reaction EtCpH* → (EtCp)* + H* on Co/Si-terminated CoSi2(110), EtCpH: 1-ethylcyclopentadiene | RPBE//rev-vdW-DF2 (remark: not checked against measurements) | reaction energy (each species adsorbed separately) -0.10 eV